DFT results

- MoNi4 (space group I4/m), r2SCAN structure: HSE06 + Boltzmann transport with a constant mean free path (remark: the same calculation in r2SCAN missed its lab check) low-field ordinary Hall constant at 295 K for a field applied along the a direction (positive if hole-like) 0.268 ×10⁻¹⁰ m³/C, ordinary Hall coefficient R_0 in the low-field limit (T = 295 K, H ∥ c, negative for electrons) 1.60 ×10⁻¹⁰ m³/C, orientation-averaged normal Hall coefficient at 295 K (low field, negative for n-type conduction) 0.714 ×10⁻¹⁰ m³/C
- alpha-NaHg, r2SCAN-optimized geometry with lattice parameters c < a < b: r2SCAN + SOC + Boltzmann transport with a constant mean free path (remark: the same calculation in r2SCAN missed its lab check; so anisotropic that a polycrystal's value can lie far from the mean) low-field ordinary Hall constant at 295 K for a field applied along the a direction (positive if hole-like) 0.082 ×10⁻¹⁰ m³/C, ordinary R_H (B ∥ b, B → 0, 295 K) -0.770 ×10⁻¹⁰ m³/C, ordinary Hall coefficient R_0 in the low-field limit (T = 295 K, H ∥ c, negative for electrons) -6.22 ×10⁻¹⁰ m³/C, orientation-averaged normal Hall coefficient at 295 K (low field, negative for n-type conduction) -2.30 ×10⁻¹⁰ m³/C
- Y2Pd2In (space group P4/mbm), r2SCAN structure: r2SCAN + SOC + Boltzmann transport with a constant relaxation time (remark: the same calculation in r2SCAN missed its lab check on Hall coefficients for a constant mean free path; a component's sign depends on the scattering that is assumed) low-field ordinary Hall constant at 295 K for a field applied along the a direction (positive if hole-like) -0.266 ×10⁻¹⁰ m³/C, ordinary Hall coefficient R_0 in the low-field limit (T = 295 K, H ∥ c, negative for electrons) -5.31 ×10⁻¹⁰ m³/C, orientation-averaged normal Hall coefficient at 295 K (low field, negative for n-type conduction) -1.95 ×10⁻¹⁰ m³/C
- C15 ZrMo2 (space group Fd-3m), DFT-r2SCAN optimised crystal structure: LAK + Boltzmann transport with a constant relaxation time (remark: the same calculation in r2SCAN missed its lab check on Hall coefficients for a constant mean free path) weak-field ordinary Hall coefficient at 295 K 1.03 ×10⁻¹⁰ m³/C
- LuCuSb2 (space group P4/nmm), DFT-r2SCAN optimised crystal structure: LAK + Boltzmann transport with a constant relaxation time (remark: the same calculation in r2SCAN missed its lab check on Hall coefficients for a constant mean free path; the mean Hall coefficient's sign depends on the scattering that is assumed; so anisotropic that a polycrystal's value can lie far from the mean) low-field ordinary Hall constant at 295 K for a field applied along the a direction (positive if hole-like) -4.04 ×10⁻¹⁰ m³/C, ordinary Hall coefficient R_0 in the low-field limit (T = 295 K, H ∥ c, negative for electrons) 0.661 ×10⁻¹⁰ m³/C, orientation-averaged normal Hall coefficient at 295 K (low field, negative for n-type conduction) -2.47 ×10⁻¹⁰ m³/C
- CaPd2Al3 (space group P6/mmm), r2SCAN structure: r2SCAN + SOC + Boltzmann transport with a constant relaxation time (remark: the same calculation in r2SCAN missed its lab check on Hall coefficients for a constant mean free path; a component's sign depends on the scattering that is assumed) low-field ordinary Hall constant at 295 K for a field applied along the a direction (positive if hole-like) -0.465 ×10⁻¹⁰ m³/C, ordinary Hall coefficient R_0 in the low-field limit (T = 295 K, H ∥ c, negative for electrons) -4.69 ×10⁻¹⁰ m³/C, orientation-averaged normal Hall coefficient at 295 K (low field, negative for n-type conduction) -1.87 ×10⁻¹⁰ m³/C
- Mg3Au (space group P6_3cm), DFT-r2SCAN optimised crystal structure: HSE06 + Boltzmann transport with a constant relaxation time (remark: the same calculation in r2SCAN missed its lab check on Hall coefficients for a constant mean free path; a component's sign depends on the scattering that is assumed; may not be converged) low-field ordinary Hall constant at 295 K for a field applied along the a direction (positive if hole-like) 1.97 ×10⁻¹⁰ m³/C, ordinary Hall coefficient R_0 in the low-field limit (T = 295 K, H ∥ c, negative for electrons) 0.372 ×10⁻¹⁰ m³/C, orientation-averaged normal Hall coefficient at 295 K (low field, negative for n-type conduction) 1.43 ×10⁻¹⁰ m³/C
- ScNiB4 (space group Pbam), r2SCAN-optimized geometry with lattice parameters c < a < b: LAK + Boltzmann transport with a constant relaxation time (remark: the same calculation in r2SCAN missed its lab check on Hall coefficients for a constant mean free path; the mean Hall coefficient's sign depends on the scattering that is assumed; so anisotropic that a polycrystal's value can lie far from the mean) low-field ordinary Hall constant at 295 K for a field applied along the a direction (positive if hole-like) 0.290 ×10⁻¹⁰ m³/C, ordinary R_H (B ∥ b, B → 0, 295 K) -0.335 ×10⁻¹⁰ m³/C, ordinary Hall coefficient R_0 in the low-field limit (T = 295 K, H ∥ c, negative for electrons) 5.54 ×10⁻¹⁰ m³/C, orientation-averaged normal Hall coefficient at 295 K (low field, negative for n-type conduction) 1.83 ×10⁻¹⁰ m³/C
- LaRh2P2 (space group P4/nmm), DFT-r2SCAN optimised crystal structure: PBEsol + Boltzmann transport with a constant mean free path (remark: the same calculation in r2SCAN missed its lab check; so anisotropic that a polycrystal's value can lie far from the mean) low-field ordinary Hall constant at 295 K for a field applied along the a direction (positive if hole-like) 6.20 ×10⁻¹⁰ m³/C, ordinary Hall coefficient R_0 in the low-field limit (T = 295 K, H ∥ c, negative for electrons) 4.60 ×10⁻¹⁰ m³/C, orientation-averaged normal Hall coefficient at 295 K (low field, negative for n-type conduction) 5.67 ×10⁻¹⁰ m³/C
- L12 ScIr3 (space group Pm-3m), r2SCAN structure: HSE06 + Boltzmann transport with a constant relaxation time (remark: the same calculation in r2SCAN missed its lab check on Hall coefficients for a constant mean free path) weak-field ordinary Hall coefficient at 295 K 1.49 ×10⁻¹⁰ m³/C
- HfNi4P2 (space group P4_2/mnm), DFT-r2SCAN optimised crystal structure: HSE06 + Boltzmann transport with a constant relaxation time (remark: the same calculation in r2SCAN missed its lab check on Hall coefficients for a constant mean free path) low-field ordinary Hall constant at 295 K for a field applied along the a direction (positive if hole-like) 1.38 ×10⁻¹⁰ m³/C, ordinary Hall coefficient R_0 in the low-field limit (T = 295 K, H ∥ c, negative for electrons) 2.74 ×10⁻¹⁰ m³/C, orientation-averaged normal Hall coefficient at 295 K (low field, negative for n-type conduction) 1.83 ×10⁻¹⁰ m³/C
- Pt3Ga7 (space group Im-3m), DFT-r2SCAN optimised crystal structure: r2SCAN + Boltzmann transport with a constant relaxation time (remark: this method missed its lab check on Hall coefficients for a constant mean free path; the mean Hall coefficient's sign depends on the scattering that is assumed) weak-field ordinary Hall coefficient at 295 K -0.062 ×10⁻¹⁰ m³/C
- SrNiSn3 (space group I4mm), r2SCAN structure: HSE06 + Boltzmann transport with a constant mean free path (remark: the same calculation in r2SCAN missed its lab check; a component's sign depends on the scattering that is assumed) low-field ordinary Hall constant at 295 K for a field applied along the a direction (positive if hole-like) 0.927 ×10⁻¹⁰ m³/C, ordinary Hall coefficient R_0 in the low-field limit (T = 295 K, H ∥ c, negative for electrons) 0.207 ×10⁻¹⁰ m³/C, orientation-averaged normal Hall coefficient at 295 K (low field, negative for n-type conduction) 0.687 ×10⁻¹⁰ m³/C
- BiPd2O4 (space group P-1), r2SCAN-relaxed structure, a < b < c: r2SCAN + Boltzmann transport with a constant relaxation time (remark: this method missed its lab check on Hall coefficients for a constant mean free path; it has a gap, or nearly one, in some functional, so may be no metal; a component's sign depends on the scattering that is assumed; so anisotropic that a polycrystal's value can lie far from the mean) orientation-averaged normal Hall coefficient at 295 K (low field, negative for n-type conduction) -28.3 ×10⁻¹⁰ m³/C
- NaTl (space group P6_3/mmc), DFT-r2SCAN optimised crystal structure: r2SCAN + SOC + Boltzmann transport with a constant relaxation time (remark: the same calculation in r2SCAN missed its lab check on Hall coefficients for a constant mean free path; its Fermi surface is small, so slight doping could change this greatly; so anisotropic that a polycrystal's value can lie far from the mean) low-field ordinary Hall constant at 295 K for a field applied along the a direction (positive if hole-like) -302 ×10⁻¹⁰ m³/C, ordinary Hall coefficient R_0 in the low-field limit (T = 295 K, H ∥ c, negative for electrons) -351 ×10⁻¹⁰ m³/C, orientation-averaged normal Hall coefficient at 295 K (low field, negative for n-type conduction) -319 ×10⁻¹⁰ m³/C
- TaPtTe5 (space group Cmcm), r2SCAN-relaxed structure, a < b < c: r2SCAN + Boltzmann transport with a constant relaxation time (remark: this method missed its lab check on Hall coefficients for a constant mean free path; without dispersion, so weakly bound layers or chains may lie too far apart; so anisotropic that a polycrystal's value can lie far from the mean; numerically unsure, as it hardly conducts in one direction) low-field ordinary Hall constant at 295 K for a field applied along the a direction (positive if hole-like) 24.9 ×10⁻¹⁰ m³/C, ordinary R_H (B ∥ b, B → 0, 295 K) 4.58 ×10⁻¹⁰ m³/C, ordinary Hall coefficient R_0 in the low-field limit (T = 295 K, H ∥ c, negative for electrons) 2.83 ×10⁻¹⁰ m³/C, orientation-averaged normal Hall coefficient at 295 K (low field, negative for n-type conduction) 10.8 ×10⁻¹⁰ m³/C
- hcp Na, DFT-r2SCAN optimised crystal structure: PBEsol + Boltzmann transport with a constant relaxation time (remark: the same calculation in r2SCAN missed its lab check on Hall coefficients for a constant mean free path) low-field ordinary Hall constant at 295 K for a field applied along the a direction (positive if hole-like) -2.35 ×10⁻¹⁰ m³/C, ordinary Hall coefficient R_0 in the low-field limit (T = 295 K, H ∥ c, negative for electrons) -2.35 ×10⁻¹⁰ m³/C, orientation-averaged normal Hall coefficient at 295 K (low field, negative for n-type conduction) -2.35 ×10⁻¹⁰ m³/C
- Pd3Bi2Se2 (space group C2/m), r2SCAN-relaxed structure, c < b < a: r2SCAN + SOC + Boltzmann transport with a constant mean free path (remark: the same calculation in r2SCAN missed its lab check; the mean Hall coefficient's sign depends on the scattering that is assumed) orientation-averaged normal Hall coefficient at 295 K (low field, negative for n-type conduction) -2.77 ×10⁻¹⁰ m³/C
- Zr3Rh5 (space group Cmcm), r²SCAN geometry, b < c < a setting: r2SCAN + SOC + Boltzmann transport with a constant mean free path (remark: the same calculation in r2SCAN missed its lab check; a component's sign depends on the scattering that is assumed) low-field ordinary Hall constant at 295 K for a field applied along the a direction (positive if hole-like) 0.623 ×10⁻¹⁰ m³/C, ordinary R_H (B ∥ b, B → 0, 295 K) -0.334 ×10⁻¹⁰ m³/C, ordinary Hall coefficient R_0 in the low-field limit (T = 295 K, H ∥ c, negative for electrons) 0.686 ×10⁻¹⁰ m³/C, orientation-averaged normal Hall coefficient at 295 K (low field, negative for n-type conduction) 0.325 ×10⁻¹⁰ m³/C
- beta1-Mg3In, DFT-r2SCAN optimised crystal structure: r2SCAN + Boltzmann transport with a constant relaxation time (remark: this method missed its lab check on Hall coefficients for a constant mean free path) low-field ordinary Hall constant at 295 K for a field applied along the a direction (positive if hole-like) 1.39 ×10⁻¹⁰ m³/C, ordinary Hall coefficient R_0 in the low-field limit (T = 295 K, H ∥ c, negative for electrons) -0.706 ×10⁻¹⁰ m³/C, orientation-averaged normal Hall coefficient at 295 K (low field, negative for n-type conduction) 0.690 ×10⁻¹⁰ m³/C
- LaCuSn (space group P6_3/mmc), DFT-r2SCAN optimised crystal structure: HSE06 + Boltzmann transport with a constant mean free path (remark: the same calculation in r2SCAN missed its lab check; the mean Hall coefficient's sign depends on the scattering that is assumed; so anisotropic that a polycrystal's value can lie far from the mean) low-field ordinary Hall constant at 295 K for a field applied along the a direction (positive if hole-like) -7.04 ×10⁻¹⁰ m³/C, ordinary Hall coefficient R_0 in the low-field limit (T = 295 K, H ∥ c, negative for electrons) -2.33 ×10⁻¹⁰ m³/C, orientation-averaged normal Hall coefficient at 295 K (low field, negative for n-type conduction) -5.47 ×10⁻¹⁰ m³/C
- Zr5Sn3B (space group P6_3/mcm), DFT-r2SCAN optimised crystal structure: r2SCAN + SOC + Boltzmann transport with a constant mean free path (remark: the same calculation in r2SCAN missed its lab check; the mean Hall coefficient's sign depends on the scattering that is assumed; so anisotropic that a polycrystal's value can lie far from the mean) low-field ordinary Hall constant at 295 K for a field applied along the a direction (positive if hole-like) -2.78 ×10⁻¹⁰ m³/C, ordinary Hall coefficient R_0 in the low-field limit (T = 295 K, H ∥ c, negative for electrons) -2.92 ×10⁻¹⁰ m³/C, orientation-averaged normal Hall coefficient at 295 K (low field, negative for n-type conduction) -2.83 ×10⁻¹⁰ m³/C
- rock-salt HfC (space group Fm-3m), DFT-r2SCAN optimised crystal structure: r2SCAN + Boltzmann transport with a constant mean free path (remark: this method missed its lab check; the mean Hall coefficient's sign depends on the scattering that is assumed; the bands' parts of the mean Hall coefficient nearly cancel, so unequal scattering could change even its sign) weak-field ordinary Hall coefficient at 295 K -4.93 ×10⁻¹⁰ m³/C
- SrHgSn (space group P6_3mc), DFT-r2SCAN optimised crystal structure: LAK + Boltzmann transport with a constant relaxation time (remark: the same calculation in r2SCAN missed its lab check on Hall coefficients for a constant mean free path; its Fermi surface is small, so slight doping could change this greatly) low-field ordinary Hall constant at 295 K for a field applied along the a direction (positive if hole-like) -11.7 ×10⁻¹⁰ m³/C, ordinary Hall coefficient R_0 in the low-field limit (T = 295 K, H ∥ c, negative for electrons) -274 ×10⁻¹⁰ m³/C, orientation-averaged normal Hall coefficient at 295 K (low field, negative for n-type conduction) -99.3 ×10⁻¹⁰ m³/C
- shandite-type Pd3Tl2S2, DFT-r2SCAN optimised crystal structure: HSE06 + Boltzmann transport with a constant mean free path (remark: the same calculation in r2SCAN missed its lab check; a component's sign depends on the scattering that is assumed) low-field ordinary Hall constant at 295 K for a field applied along the a direction (positive if hole-like) -8.16 ×10⁻¹⁰ m³/C, ordinary Hall coefficient R_0 in the low-field limit (T = 295 K, H ∥ c, negative for electrons) -4.48 ×10⁻¹⁰ m³/C, orientation-averaged normal Hall coefficient at 295 K (low field, negative for n-type conduction) -6.93 ×10⁻¹⁰ m³/C
- Ti2Pd3 (space group Cmcm), r2SCAN-relaxed structure, c < b < a: LAK + Boltzmann transport with a constant mean free path (remark: the same calculation in r2SCAN missed its lab check; the mean Hall coefficient's sign depends on the scattering that is assumed) low-field ordinary Hall constant at 295 K for a field applied along the a direction (positive if hole-like) 0.286 ×10⁻¹⁰ m³/C, ordinary R_H (B ∥ b, B → 0, 295 K) 2.39 ×10⁻¹⁰ m³/C, ordinary Hall coefficient R_0 in the low-field limit (T = 295 K, H ∥ c, negative for electrons) 0.528 ×10⁻¹⁰ m³/C, orientation-averaged normal Hall coefficient at 295 K (low field, negative for n-type conduction) 1.07 ×10⁻¹⁰ m³/C
- Ni2ZrSn (space group Fm-3m), r2SCAN structure: PBEsol + Boltzmann transport with a constant mean free path (remark: the same calculation in r2SCAN missed its lab check) weak-field ordinary Hall coefficient at 295 K 3.19 ×10⁻¹⁰ m³/C
- KAu4In2 (space group I4/mcm), DFT-r2SCAN optimised crystal structure: r2SCAN + Boltzmann transport with a constant relaxation time (remark: this method missed its lab check on Hall coefficients for a constant mean free path; so anisotropic that a polycrystal's value can lie far from the mean) low-field ordinary Hall constant at 295 K for a field applied along the a direction (positive if hole-like) -0.833 ×10⁻¹⁰ m³/C, ordinary Hall coefficient R_0 in the low-field limit (T = 295 K, H ∥ c, negative for electrons) 8.82 ×10⁻¹⁰ m³/C, orientation-averaged normal Hall coefficient at 295 K (low field, negative for n-type conduction) 2.39 ×10⁻¹⁰ m³/C
- IrTe2 (space group C2/m), r2SCAN structure, axes b < c < a: r2SCAN + SOC + Boltzmann transport with a constant mean free path (remark: the same calculation in r2SCAN missed its lab check; so anisotropic that a polycrystal's value can lie far from the mean) orientation-averaged normal Hall coefficient at 295 K (low field, negative for n-type conduction) -4.21 ×10⁻¹⁰ m³/C
- Pd5Ga3 (space group Pbam), r2SCAN structure, axes c < a < b: r2SCAN + SOC + Boltzmann transport with a constant mean free path (remark: the same calculation in r2SCAN missed its lab check; a component's sign depends on the scattering that is assumed) low-field ordinary Hall constant at 295 K for a field applied along the a direction (positive if hole-like) -2.35 ×10⁻¹⁰ m³/C, ordinary R_H (B ∥ b, B → 0, 295 K) -4.35 ×10⁻¹⁰ m³/C, ordinary Hall coefficient R_0 in the low-field limit (T = 295 K, H ∥ c, negative for electrons) -4.02 ×10⁻¹⁰ m³/C, orientation-averaged normal Hall coefficient at 295 K (low field, negative for n-type conduction) -3.57 ×10⁻¹⁰ m³/C
- ε-AuSn2, r2SCAN-relaxed structure, a < b < c: PBEsol + Boltzmann transport with a constant relaxation time (remark: the same calculation in r2SCAN missed its lab check on Hall coefficients for a constant mean free path; the mean Hall coefficient's sign depends on the scattering that is assumed) low-field ordinary Hall constant at 295 K for a field applied along the a direction (positive if hole-like) 4.17 ×10⁻¹⁰ m³/C, ordinary R_H (B ∥ b, B → 0, 295 K) -2.53 ×10⁻¹⁰ m³/C, ordinary Hall coefficient R_0 in the low-field limit (T = 295 K, H ∥ c, negative for electrons) -8.56 ×10⁻¹⁰ m³/C, orientation-averaged normal Hall coefficient at 295 K (low field, negative for n-type conduction) -2.31 ×10⁻¹⁰ m³/C
- Li4Sr3Sb4 (space group Immm), r2SCAN-relaxed structure, a < b < c: PBEsol + Boltzmann transport with a constant relaxation time (remark: the same calculation in r2SCAN missed its lab check on Hall coefficients for a constant mean free path; without dispersion, so weakly bound layers or chains may lie too far apart; a component's sign depends on the scattering that is assumed; so anisotropic that a polycrystal's value can lie far from the mean) low-field ordinary Hall constant at 295 K for a field applied along the a direction (positive if hole-like) 32.8 ×10⁻¹⁰ m³/C, ordinary R_H (B ∥ b, B → 0, 295 K) 91.7 ×10⁻¹⁰ m³/C, ordinary Hall coefficient R_0 in the low-field limit (T = 295 K, H ∥ c, negative for electrons) 14.2 ×10⁻¹⁰ m³/C, orientation-averaged normal Hall coefficient at 295 K (low field, negative for n-type conduction) 46.3 ×10⁻¹⁰ m³/C